First-principles data

Sc2Fe3Al (space group P63/mmc), Ta substituting for Sc, 1 in 12
functional: DFT-r2SCAN
substitution energy: 0.34 eV

Ga4N2AsSb (space group P-4m2), Te incorporated on the Sb sublattice, on 1 of 4 sublattice sites
functional: r²SCAN+SOC
remark: doubtful
substitution energy: -0.20 eV

GaAl2N3 (space group C2/m), O incorporated on the N sublattice (site 1 of 4), on 1 of 18 sublattice sites
functional: MACE-MPA-0 (machine-learned potential)
substitution energy: -2.61 eV

Co3N (space group P6322), Br substituting for N, 1 in 6
functional: DFT-PBEsol
substitution energy: 5.27 eV

MgTi2Nb (space group P4/mmm), Hf incorporated on the Ti sublattice, on 1 of 16 sublattice sites
functional: DFT-r2SCAN
substitution energy: 0.10 eV

Ti2Ta (space group P21/m), Hf incorporated on the Ti sublattice (site 1 of 8), on 1 of 32 sublattice sites
functional: DFT-r2SCAN
remark: doubtful: the cells may differ in a second way, such as a distortion that only some of them made, so their differences needn't come from the stated change
substitution energy: 0.06 eV

ScFe4P2 (space group P42/mnm), Pt substituting for Fe, 1 in 16
functional: MACE-MPA-0 (machine-learned potential)
substitution energy: 0.05 eV

Sc5ZrRh6 (space group C2/m), Ag incorporated on the Rh sublattice (next to 6 Sc and 2 Zr), on 1 of 18 sublattice sites
functional: SevenNet-l3i5 (machine-learned potential)
substitution energy: 1.61 eV

CaCu2O3 (space group Pmmn), F incorporated on the O sublattice (4-fold site), on 1 of 24 sublattice sites
functional: DFT (LDA)
remark: doubtful: it includes the strain energy of another functional's geometry
substitution energy: -0.65 eV

SnSi5 (space group P1), As substituting for Si (site 8 of 10), 1 in 30
functional: DFT (LDA)
remark: doubtful: it includes the strain energy of another functional's geometry
substitution energy: 0.44 eV

Ti3Rh2Au (space group P4/mmm), Zr incorporated on the Ti sublattice (next to 8 Rh and 4 Ti), on 1 of 12 sublattice sites
functional: MACE-MPA-0 (machine-learned potential)
substitution energy: 0.38 eV

barium iridate (space group C2/c), Lu incorporated on the Ba sublattice (10-fold site), on 1 of 6 sublattice sites
functional: DFT-r2SCAN
remark: doubtful: it includes the strain energy of another functional's geometry
substitution energy: -0.98 eV

6H-barium ruthenate, Au incorporated on the Ru sublattice (site 2 of 2), on 1 of 6 sublattice sites
functional: r²SCAN+rVV10
substitution energy: 3.59 eV

Y2CS (space group R-3m), P incorporated on the C sublattice, on 1 of 7 sublattice sites
functional: SevenNet-l3i5+D3(BJ) (machine-learned potential)
substitution energy: -2.22 eV

Ba2VS4 (space group I4/mmm), Nb incorporated on the vanadium sublattice, on 1 of 5 sublattice sites
functional: DFT-HSE06
remark: doubtful: it includes the strain energy of another functional's geometry
substitution energy: -2.22 eV

In2AlAs2Sb (space group I-4m2), Si incorporated on the As sublattice, on 1 of 10 sublattice sites
functional: PET-MAD-S 1.6 (machine-learned potential)
substitution energy: 1.48 eV

distrontium cuprate (space group Immm), Cd incorporated on the Sr sublattice, on 1 of 10 sublattice sites
functional: DFT-PBEsol
substitution energy: 4.17 eV

YRhBC (space group P4/nmm), O incorporated on the C sublattice, on 1 of 8 sublattice sites
functional: DFT-r2SCAN
substitution energy: -5.66 eV

alpha-La2W2O9, Pb incorporated on the La sublattice (site 2 of 2), on 1 of 4 sublattice sites
functional: TPSS
remark: doubtful: it includes the strain energy of another functional's geometry
substitution energy: 7.77 eV

corundum-type In2O3 (space group R-3c), Ca substituting for In, 1 in 16
functional: DFT-r2SCAN
substitution energy: -0.52 eV

ordered W0.5Mo2.5Al (space group P-4m2), Mn incorporated on the W sublattice, on 1 of 4 sublattice sites
functional: DFT-r2SCAN
substitution energy: 0.81 eV

MgNi2Si2 (space group I4/mmm), Ge substituting for Si, 1 in 10
functional: DFT (LDA)
remark: doubtful: it includes the strain energy of another functional's geometry
substitution energy: 0.44 eV

MgMoN2 (space group P63/mmc), Cr substituting for Mg, 1 in 8
functional: r²SCAN+rVV10
substitution energy: 2.08 eV

Nb2Pd4InGa (space group Pmmm), Zn substituting for Pd, 1 in 16
functional: AM05
remark: doubtful: it includes the strain energy of another functional's geometry
substitution energy: 0.91 eV

Ir7Rh3 (space group P-1), Fe incorporated on the Rh sublattice (next to 12 Ir), on 1 of 9 sublattice sites
functional: DFT-r2SCAN
substitution energy: -0.19 eV

PtCu (space group Pmc21), Au incorporated on the Pt sublattice (next to 9 Cu and 3 Pt), on 1 of 12 sublattice sites
functional: DFT-PBEsol
substitution energy: 0.14 eV

chalcopyrite ZnSnP2 (space group I-42d), Ti substituting for Zn, 1 in 8
functional: DFT-PBEsol
substitution energy: 0.50 eV

ordered Ba0.5Sr0.5MgBi2 (space group I4mm), Pb incorporated on the Bi sublattice (site 2 of 3), on 1 of 20 sublattice sites
functional: DFT-PBEsol
remark: doubtful
substitution energy: 1.00 eV

CaCu4As2 (space group R-3m), Zn incorporated on the Cu sublattice (next to 4 As and 6 Cu), on 1 of 16 sublattice sites
functional: DFT-HSE06
substitution energy: 0.33 eV

Ta3PbS6 (space group P63/mcm), Sb incorporated on the Ta sublattice (site 1 of 2), on 1 of 12 sublattice sites
functional: DFT-PBEsol
substitution energy: 4.71 eV

Ru2PtNiAl4 (space group P4/mmm), Co substituting for Ni, 1 in 4
functional: r²SCAN+rVV10
substitution energy: 0.43 eV

hexagonal lanthanum(III) bromide, Cl incorporated on the Br sublattice, on 1 of 18 sublattice sites
functional: DFT-r2SCAN
substitution energy: -0.43 eV